First-principles data

Crystal; Case; Functional; Remark; Centroid of the lowest Sc d-derived conduction-band level above the VBM [eV]; Lowest Sc d level in the CB, bottom relative to E_VBM [eV]; Upper edge of the lowest Sc d resonance inside the conduction band, referenced to the VBM [eV]; Occupancy of the lowest Sc d level in the conduction band [%]; Localisation on the Sc atom of the lowest Sc d band in the conduction band [%]
InP (F-43m) at 6.25% Sc occupancy of the In site (1.2×10²¹ Sc atoms per cm³); periodic doping, neutral charge state, lattice vectors held at pristine r2SCAN+rVV10 values, SOC off; HSE06 on r2SCAN geometries; not checked against measurements; 2.82; 2.52; 3.05; 0.0; 48